DFT results

According to DFT (PBEsol), Mn2CoPdGe2 (P-6m2) has a density of states within about 0.2 eV of the Fermi level of 0.749 states/eV per atom, a spin polarisation near the Fermi level of -15.64 % and a largest spin moment on one atom of 2.744 μB.

At the DFT (PBE) level, In₂GaSb₃ (Imm2) (-0.8% uniaxial strain along [010]) shows an energy relative to the unstrained cell of 0.392 meV/atom and a uniaxial stress, positive in tension of -0.451 GPa.

According to optB88-vdW, SrFe₂HfO₆ (R3) (+1% biaxial strain in the (0001) plane) (remark: doubtful) has an electron effective mass of 6.87 m_e.

At the GFN1-xTB (tight binding) level, GeSi₇ (R3m) (+2% biaxial strain in the (0001) plane) shows an electron effective mass of 0.35 m_e.

At the PET-OMat-S (machine-learned potential) level, TaSbO₅ (I4mm) (at 3 GPa) shows a volume of 18.4 Å³/atom.

At the PBE+D3(BJ) level, β-tridymite silicon dioxide (+1.6% biaxial strain in the (10-10) plane, other dimensions held) (remark: doubtful) shows a hole mass (harmonic mean over directions) of 1.487 m_e.

According to DFT (PBE), Li₂NbBiO₆ (R3̄) has a volume of 11.7 Å³/atom.

According to DFT (PBE), Pt2SiGe (Pmc21) (on the lattice of Ni2SiGe) has a density of states within about 0.2 eV of the Fermi level of 0.194 states/eV per atom.

At the rev-vdW-DF2 level, GaB₅N₄As₂ (P3m1) (at 2 GPa) shows a change in volume of -4.118 %.

At the SevenNet-0 (machine-learned potential) level, Ag₂PtNi (P3m1) shows a bulk modulus of 144 GPa.

At the DFT (PBE) level, NiZnO₂ (Cm) shows a density of states within about 0.4 eV of the Fermi level of 0.506 states/eV per atom and a largest spin moment on one atom of 1.292 μB.

According to revPBE, MnFe₂Ni₉ (P4/mmm) has a density of states within about 0.4 eV of the Fermi level of 0.788 states/eV per atom, a spin polarisation near the Fermi level of -35.87 % and a largest spin moment on one atom of 3.194 μB.

According to MACE-MPA-0 (machine-learned potential), Cd₅MnSe₂Te₄ (Cm) (remark: without LO-TO splitting) has a highest zone-center phonon of 196 cm-1.

According to DFT (PBEsol), MoNiP₂ (P3̄m1) has a formation energy of -0.63 eV/atom.

According to r2SCAN+rVV10, PbSnSSe (Amm2) (-3% uniaxial strain along [100]) has a volume of 26.0 Å³/atom.

According to PBE+D3(BJ), Sn₂S₃Se (P3m1) has a lowest optical phonon at the zone centre (negative if imaginary) of 28.73 cm⁻¹.